Calculated properties

wurtzite AlN with B on 12.5% of the cation sites and La on 12.5% of the cation sites, stress-free, one quasi-random Al36B6La6N48 cell, single domain
functional: DFT (r2SCAN)
remark: not checked against measurements
elastic constant C11: 230 GPa
elastic constant C12: 100 GPa
elastic constant C13: 108 GPa
elastic constant C33: 286 GPa
elastic constant C44: 80 GPa

AlCl3/W(110)
functional: rev-vdW-DF2
remark: this method missed its lab check; some starts fell apart, so it may be short-lived
energy of adsorption (negative = exothermic): -2.45 eV
formation energy E_f with respect to solid aluminum and gaseous HCl and H2: -5.46 eV

gaseous WCl5(C2H4)⁻, triplet, anion of: pentachloro(ethylene)tungsten
functional: ωB97X-D3(BJ)
charge on the W atom from Hirshfeld population analysis (HPA): 0.36 e
lowest Cl Hirshfeld atomic charge: -0.30 e
most positive Hirshfeld charge on a single Cl atom: -0.26 e
Hirshfeld partial charge on the coordinated ethylene: 0.00 e
Hirshfeld spin population on the W atom: 1.48
lowest spin population on an individual chlorine atom from Hirshfeld analysis: 0.07

gaseous Cu(Me-amd), 10 Pa in 100 Pa of N2, Me-amd: N,N'-dimethylacetamidinate
functional: unimolecular rate theory on ωB97M(2)//PBE0-D3(BJ)
remark: the same calculation in ωB97M-V missed its lab check on main-group rates; the vapour is mostly oligomers, which may decompose faster; faster routes may be missing
upper bound on the total one-step unimolecular decomposition rate through monomers, as log10(k/s⁻¹), at 100 °C: -29.8
upper bound on the total one-step unimolecular decomposition rate through monomers, as log10(k/s⁻¹), at 200 °C: -18.2
upper bound on the total one-step unimolecular decomposition rate through monomers, as log10(k/s⁻¹), at 300 °C: -10.7
upper bound on the total one-step unimolecular decomposition rate through monomers, as log10(k/s⁻¹), at 400 °C: -5.7
temperature at which an upper bound on the total one-step unimolecular decomposition rate by way of monomers reaches 0.01 s⁻¹: 510 °C